Rh2Al5 (P63/mmc): calculated and measured properties

### Lattice constant a
| source | value | notes |
|---|---|---|
| measured | 7.893 Å | D8_11 |
| PBEsol | 7.879 Å | calculated |
| r2SCAN | 7.897 Å | calculated |

### Lattice constant c
| source | value | notes |
|---|---|---|
| measured | 7.854 Å | D8_11 |
| r2SCAN | 7.839 Å | calculated |
| PBEsol | 7.829 Å | calculated |